Calculated properties

| crystal | system | method | remark | core-level Ru 3d5/2 binding energy (from the Fermi level, calibrated to one measured line) [eV] | core-level Ru 3d5/2 binding-energy shift (relative to the substrate's own line) [eV] |
|---|---|---|---|---|---|
| bare Ru(0001) | surface Ru atom (bonded to 9 Ru, and to Cl of the adsorbate; level with the adsorbate-free surface's top heavy atom; one of 7 alike) beside the adsorbed product of the step WCl4* → WCl3* + Cl* (earlier: WCl5 dissociates at its bond to Cl), coverage 0.99 per nm² | PBEsol ΔSCF on r²SCAN+rVV10 geometries | its lab check passed, but had no case like this; the product may have lower forms | 279.73 | -0.26 |